Computed values

YVNi2Sn2 (R3m) by phonons at Γ and the response to a field (r2SCAN) -> static dielectric constant used in AMSET 31.8, effective polar optical phonon energy ħω_po 27 meV
Ag2ZnIn2S5 (C2221), temperature: 900, bands: hse06, carriers: holes, doping: 19 by phonons at Γ and the response to a field (r2SCAN) -> static dielectric constant used in AMSET 9.5, effective polar optical phonon energy ħω_po 35 meV
half-Heusler HfPdSn (F-43m) by phonons at Γ and the response to a field (r2SCAN) -> static dielectric constant used in AMSET 21.3, effective polar optical phonon energy ħω_po 24 meV
AgCd2GaS4 (Pmn21) by phonons at Γ and the response to a field (r2SCAN) -> static dielectric constant used in AMSET 9.0, effective polar optical phonon energy ħω_po 35 meV
AgZnGaSe3 (C2221), temperature: 600, bands: hse06, carriers: electrons, doping: 19 by phonons at Γ and the response to a field (r2SCAN) -> static dielectric constant used in AMSET 10.3, effective polar optical phonon energy ħω_po 28 meV
CuCdGaS3 (Cc), temperature: 600, bands: hse06, carriers: holes, doping: 19 by phonons at Γ and the response to a field (r2SCAN+rVV10) -> static dielectric constant used in AMSET 10.0, effective polar optical phonon energy ħω_po 34 meV
beta-NaFeO2-type lithium thiogallate by phonons at Γ and the response to a field (r2SCAN) -> static dielectric constant used in AMSET 7.3, effective polar optical phonon energy ħω_po 48 meV
Sr4ZrN4 (P-1) by phonons at Γ and the response to a field (r2SCAN) -> static dielectric constant used in AMSET 16.2, effective polar optical phonon energy ħω_po 47 meV
Rb2CuTaTe4 (Fddd) by phonons at Γ and the response to a field (r2SCAN+rVV10) -> static dielectric constant used in AMSET 8.9, effective polar optical phonon energy ħω_po 10 meV
chalcostibite copper antimony disulfide, temperature: 600, carriers: electrons, doping: 19 by phonons at Γ and the response to a field (r2SCAN+rVV10) -> static dielectric constant used in AMSET 23.0, effective polar optical phonon energy ħω_po 24 meV
MgGa2S4 (R-3m), temperature: 300, carriers: electrons, doping: 19 by phonons at Γ and the response to a field (r2SCAN+rVV10) -> static dielectric constant used in AMSET 8.7, effective polar optical phonon energy ħω_po 39 meV
KSnSb (P63mc) by phonons at Γ and the response to a field (r2SCAN) -> static dielectric constant used in AMSET 12.2, effective polar optical phonon energy ħω_po 16 meV